Calculated properties

Compound & Space group & Theory & Energy above the convex hull [meV atom⁻¹] & Atomization energy per atom [eV atom⁻¹] & D$_{calc}$ [g/cc] \\
\hline
C$_{10}$H$_{14}$O$_{5}$ & No. 2 & r2SCAN+rVV10 & 191 & 4.68 & 1.44 \\